Computed values

## SiGe (P63/mmc)
r²SCAN results
remark: doubtful: it includes the strain energy of another functional's geometry
relative total energy (P3̄m1 phase taken as zero): 439.2 meV atom⁻¹

## SnSi₂ (P6/mmm)
GFN1-xTB (tight binding) results
remark: doubtful: it relaxed to a cell whose proportions differ from the given one's by over 8%
relative total energy (P3̄m1 phase taken as zero): 118.8 meV atom⁻¹

## SbTe (P6₃/mmc)
AM05 results
remark: doubtful: it includes the strain energy of another functional's geometry
relative total energy (P3̄m1 phase taken as zero): 313.0 meV atom⁻¹

## ordered Si₀.₅Sn₀.₅ (P6₃mc)
SCAN results
remark: doubtful: it includes the strain energy of another functional's geometry
relative total energy (P3̄m1 phase taken as zero): -20.08 meV atom⁻¹

## CdMnTe₂ (I4̄2d)
PET-OMat-S (machine-learned potential) results
remark: not the ground state
relative total energy (P3̄m1 phase taken as zero): -113.5 meV atom⁻¹

## LiSbS₂ (C2/c)
PW91 results
remark: doubtful: it includes the strain energy of another functional's geometry
relative total energy (P3̄m1 phase taken as zero): -51.76 meV atom⁻¹

## ordered Sc₀.₅Al₀.₅N (Pna2₁)
TPSS results
remark: doubtful: it includes the strain energy of another functional's geometry
relative total energy (P3̄m1 phase taken as zero): 39.42 meV atom⁻¹

## CuI (Fm-3m)
LDA (VWN) results
remark: doubtful: it includes the strain energy of another functional's geometry
relative total energy (P3̄m1 phase taken as zero): 214.9 meV atom⁻¹

## Na₂VF₆ (C2/m)
PET-OMat-S (machine-learned potential) results
relative total energy (P3̄m1 phase taken as zero): -24.86 meV atom⁻¹

## BiSe (bismuth monoselenide) (P2₁/c)
PET-OMAD-S (machine-learned potential) results
remark: doubtful: it includes the strain energy of another functional's geometry
relative total energy (P3̄m1 phase taken as zero): 132.9 meV atom⁻¹

## ordered Hg₀.₅Zn₀.₅Se (P4̄m2)
r2SCAN+rVV10 results
remark: doubtful: it includes the strain energy of another functional's geometry
relative total energy (P3̄m1 phase taken as zero): -140.7 meV atom⁻¹

## TiTa (Cmmm)
GGA-PBE results
remark: doubtful: it includes the strain energy of another functional's geometry
relative total energy (P3̄m1 phase taken as zero): -86.25 meV atom⁻¹